crystal, space group, case, theory, remark, substitutional energy [eV]
LaCuO3, R-3c, "P substituting for Cu, 1 in 8", r²SCAN+SOC, doubtful: it includes the strain energy of another functional's geometry, -5.83
ZnIr2Te4, I41/amd, "Ga substituting for Zn, 1 in 4", DFT (PBEsol), -, 0.43
eta2-AlCu, "C2/m, No. 12", "Ge_{Cu} (site 3 of 3), 1/15 substitution", BEEF-vdW, doubtful: it includes the strain energy of another functional's geometry, 1.80
ordered Cd0.6Hg0.4S0.6Se0.4, "C2, No. 5", "In_{Hg}, 1/6 substitution", DFT (PBEsol), -, -0.33
In3Ga3SSe5, -, "Zn_{Ga} (next to 1 In, 2 S and 1 Se) in a sheet, 1/9 substitution", DFT (PBEsol), -, 0.79
Hf3Ge2, "P4/mbm, No. 127", "Pt_{Ge}, 1/12 substitution", SevenNet-l3i5 (machine-learned potential), -, -0.30
MgNi2Si2, I4/mmm, "In substituting for Si, 1 in 10", DFT (r2SCAN), -, 1.51
D022 VAl3, I4/mmm, "Zr substituting for Al (site 1 of 2), 1 in 27", DFT-LDA, doubtful: it includes the strain energy of another functional's geometry, 0.62